Calculated properties

- monoclinic sodium periodate (NaIO₄) (space group P2₁/c), species: O2, start: crystal: r2SCAN mass that it can give off as O2 29.9 %